Computed values

At the r2SCAN on HSE06 geometries level, a Ga vacancy next to B on the Ga site in GaAs (charge 0, spin 3/2, about Cs symmetry, nucleus: As with 3 Ga at 2.45 to 2.46 Å, 4.33 Å from the atom with the most spin) (remark: the ground state is unsure; rough, as it's sensitive to the k-mesh) shows a quadrupole coupling eQVzz/h of ⁷⁵As of 104 MHz.